Crystal  Space group  Functional  Modulus of rigidity (G) [GPa]  E-modulus [GPa]
Ti4C3  C2/m, No. 12  PBEsol  135  333
Er2Au  Pnma  r2SCAN  27  73
ScMg2Zn  F-43m, No. 216  r2SCAN  37  92
copper(II) thiocyanate  P-1, No. 2  r2SCAN+rVV10  11  29
BaV10O17  C2/c  r2SCAN+U  90  230
Ti3Ga3Al2  Pmmm, No. 47  r2SCAN  81  198
In6S7  P21/m  r2SCAN  22  57
Hf2BN  Cmcm  PBEsol  147  364